First-principles data

With DFT (r2SCAN), we obtain for an O atom (bonded to 2 In and 1 Ga at 1.79 to 2.18 Å) in amorphous InGaZnO4 (defect-free, quenched sample 7) (remark: such values missed their lab check; a learned potential made the glass) a ¹⁷O quadrupolar coupling constant C_Q of 3.60 MHz and a ηQ of 0.61.